When Pb6CdTeO10 (space group C2221) is calculated with HSE06 with spin-orbit coupling, the share of the conduction edge's spins on one axis in HSE06 is 62 %, the spin splitting at the conduction edge in HSE06 is 17 meV, the band gap with spin-orbit coupling in HSE06 is 2.93 eV, the share of the valence edge's spins on one axis in HSE06 is 95 %, the spin splitting at the valence edge in HSE06 is 9 meV and the Rashba coefficient of the conduction edge in HSE06 is 0.39 eV Å.